Calculated properties

Calculations on a neutral Ge interstitial in ordered GeSb2S0.5Te3.5 (Pm) (pure-element reservoirs, 28-atom supercell) with rVV10 yield an E_f of 1.55 eV.
With r²SCAN+rVV10, we obtain for a neutral Ni-on-Ag antisite defect in AgCu4Ni3 (Pmm2) (pure-element reservoirs, 32-atom supercell) (remark: doubtful: it includes the strain energy of another functional's geometry) an E_f of -0.28 eV.
Calculations on a neutral Zr monovacancy in ordered Hf0.25Zr0.5Ti0.25O2 (C2/m) (pure-element reservoirs, 36-atom supercell) with PBEsol (remark: doubtful) yield an E_f of 16.58 eV.
Calculations on a neutral Ca monovacancy in CaHK3O8P2 (C2/m) (pure-element reservoirs, 60-atom supercell) with r2SCAN yield an E_f of 10.71 eV.
With r2SCAN, we obtain for a neutral vanadium monovacancy (next to 2 C and 4 N) in C2N5Ti4V3 (P-1) (pure-element reservoirs, 28-atom supercell) an E_f of 2.69 eV.
With HSE06, we obtain for a neutral Ga monovacancy in BaGaZn (Pnma) (pure-element reservoirs, 24-atom supercell) (remark: doubtful: it includes the strain energy of another functional's geometry) an E_f of 0.81 eV.
Calculations on a neutral Zr-on-Hf antisite defect (site 3 of 3) in ordered Hf0.75Zr0.25S1.5Se0.5 (P3m1) (pure-element reservoirs, 36-atom supercell) with rev-vdW-DF2 (remark: doubtful: it includes the strain energy of another functional's geometry) yield an E_f of -0.01 eV.
Calculations on a neutral Cl-on-Ge antisite in Y2GeCl2 (R-3m) (35-atom cell, from the pure elements) with LDA (remark: doubtful: it includes the strain energy of another functional's geometry) yield an E_f of -1.74 eV.
Calculations on a neutral Pt monovacancy (site 1 of 5) in MoPt14V (P4/mmm) (pure-element reservoirs, 32-atom supercell) with MACE-MPA-0 (machine-learned potential) yield an E_f of 0.74 eV.
Calculations on a neutral Nb interstitial in NaBaNb2O6 (Cmmm) (30-atom cell, from the pure elements) with r2SCAN yield an E_f of 3.38 eV.
With PBEsol, we obtain for a neutral K monovacancy in K2O6SnTa (Fm-3m) (pure-element reservoirs, 30-atom supercell) an E_f of 4.86 eV.
With HSE06, we obtain for a neutral Sc-on-Li antisite defect in LiN4NbSc2 (Fmm2) (pure-element reservoirs, 32-atom supercell) (remark: doubtful: it includes the strain energy of another functional's geometry) an E_f of -2.19 eV.
Calculations on a neutral Fe interstitial in Fe9O10 (P-1) (38-atom cell, Fe-rich) with LDA (remark: not the ground state; doubtful: it includes the strain energy of another functional's geometry) yield an E_f of 0.36 eV.
Calculations on a neutral Zn-on-Si antisite in IrRhZnSi (F-43m) (64-atom cell, from the pure elements) with SevenNet-0 (machine-learned potential) yield an E_f of 0.72 eV.
With rMS-RPBEl, we obtain for a neutral Sn-on-In antisite defect in InNiSn (F-43m) (pure-element reservoirs, 24-atom supercell) an E_f of -0.06 eV.
Calculations on a neutral Al-on-Fe antisite defect (site 2 of 4) in AlFe8Ti3 (P3m1) (pure-element reservoirs, 36-atom supercell) with r2SCAN (remark: doubtful) yield an E_f of -0.22 eV.
Calculations on a neutral O interstitial in LaZn5Ga7 (C2) (26-atom cell, from the pure elements) with PBEsol yield an E_f of -2.12 eV.
Calculations on a neutral Ge monovacancy in ordered W0.75Mo0.25Ge0.5Si1.5 (C2/m) (pure-element reservoirs, 36-atom supercell) with r2SCAN yield an E_f of 1.78 eV.
Calculations on a neutral Fe-on-Ni antisite defect (site 5 of 5) in FeMn2Ni8Pd (Amm2) (pure-element reservoirs, 24-atom supercell) with HSE06 (remark: doubtful: it includes the strain energy of another functional's geometry) yield an E_f of 0.38 eV.
With r2SCAN, we obtain for a neutral Sr-on-In antisite defect in InPd4Sr (F-43m) (pure-element reservoirs, 24-atom supercell) an E_f of -0.72 eV.
Calculations on a neutral Sn-on-In antisite in BaPt2InSn (P-1) (30-atom cell, from the pure elements) with r²SCAN+SOC (remark: doubtful: it includes the strain energy of another functional's geometry) yield an E_f of -0.17 eV.
Calculations on a neutral Mg-on-Al antisite defect (site 2 of 3) in ordered Mg0.5Zn1.5LaAl2 (P-4m2) (pure-element reservoirs, 30-atom supercell) with r²SCAN+SOC (remark: doubtful: it includes the strain energy of another functional's geometry) yield an E_f of 0.45 eV.
With PBEsol, we obtain for a neutral Sn monovacancy in a sheet of F8HfSn2 (pure-element reservoirs, 33-atom supercell) an E_f of 2.68 eV.
With HSE06, we obtain for a neutral H monovacancy in BiHInRb (R3m) (pure-element reservoirs, 32-atom supercell) (remark: doubtful: it includes the strain energy of another functional's geometry) an E_f of 0.54 eV.
With TM, we obtain for a neutral In-on-Ga antisite (site 2 of 3) in InGa5P6 (Pmm2) (24-atom cell, from the pure elements) (remark: doubtful: it includes the strain energy of another functional's geometry) an E_f of 0.50 eV.
Calculations on a neutral Ga interstitial in CsF6FeGa (P312) (pure-element reservoirs, 27-atom supercell) with r2SCAN yield an E_f of 3.27 eV.
Calculations on a neutral P vacancy (next to 3 Hf and 6 Ti) in HfTiP (P31m) (27-atom cell, from the pure elements) with PET-OMAD-S (machine-learned potential) yield an E_f of 4.71 eV.
Calculations on a neutral F interstitial in F6NbV (Fm-3m) (pure-element reservoirs, 32-atom supercell) with PBEsol (remark: not the ground state) yield an E_f of -1.96 eV.
With r²SCAN+SOC, we obtain for neutral H in an interstitial position in Al3Cu2Pt3 (P4mm) (pure-element reservoirs, 32-atom supercell) (remark: doubtful: it includes the strain energy of another functional's geometry) an E_f of 0.59 eV.
With r2SCAN, we obtain for a neutral Fe vacancy in Hf2Fe3Sn (P63/mmc) (36-atom cell, from the pure elements) an E_f of 2.29 eV.
With LDA, we obtain for a neutral La monovacancy in B2Co2La (I4/mmm) (pure-element reservoirs, 25-atom supercell) (remark: doubtful: it includes the strain energy of another functional's geometry) an E_f of 3.98 eV.
Calculations on a neutral Au-on-Pd antisite defect in AuIn4Pd (P4/mmm) (pure-element reservoirs, 24-atom supercell) with r2SCAN yield an E_f of 0.57 eV.